Computed values

Within r2SCAN+rVV10, the reaction Y-O + NH3 → Y-NH2 + H-O of one molecule with one Y-O bond in amorphous Y2O3 (at one 2.44 Å bond picked as typical, with the attacked Y bonded to 6 O, and the leaving O to 4 Y at angles of 100°, 106° and 142° to the bond) (remark: a learned potential made the glass; other bonds change too; counted from a lower form of the glass) is found to have a zero-point correction to the energy of the molecule beside the bond before it reacts (relative to the free gas and the empty glass) of 0.10 eV.
Within r2SCAN+rVV10, the reaction Si-O + NH3 → Si-NH2 + H-O of one molecule with one Si-O bond in densified SiO2 glass (scission of a representative 1.62 Å bond, with 4 O around the attacked silicon and 2 Si subtending 137° at the leaving oxygen) (remark: the glass is a bond-switching model; other bonds change too) is found to have a zero-point correction to the energy of the molecule beside the bond before it reacts (relative to the free gas and the empty glass) of 0.20 eV.
Within r2SCAN+rVV10, the reaction Si-N + HCl → Si-Cl + H-N of one molecule with one Si-N bond in vitreous Si4O5N2 (a single 1.73 Å bond taken as typical, Si under attack has 2 Si–O and 2 Si–N bonds, leaving N bridges 3 Si with angles of 123° and 125° to the attacked bond) (remark: a learned potential made the glass) is found to have a zero-point correction to the energy of the molecule beside the bond before it reacts (relative to the free gas and the empty glass) of 0.07 eV.
Within r2SCAN+rVV10, the reaction Si-H + CH3OH → Si-OCH3 + H2 of one molecule with one Si-H bond in amorphous hydrogenated silicon with 10 at.% hydrogen content (simulated as H12Si108) (reacting bond 1.5 Å long, chosen for a low transition-state energy, attacked atom Si bonded to H (1.50 Å) and three Si (2.35, 2.45, 2.49 Å), leaving atom H bonded to 1 Si) (remark: a learned potential made the glass; some cells of the glass have a lower form; counted from a lower form of the glass) is found to have a zero-point correction to the energy of the molecule beside the bond before it reacts (relative to the free gas and the empty glass) of 0.04 eV and a zero-point correction to the reaction energy (from the free gas and the empty glass, with the by-product removed to the gas) of -0.17 eV.